Computed values

triclinic Bi2Cs2O5 (P1, #1) by MACE-MPA-0 (machine-learned potential) -> heat of formation -1.37 eV/atom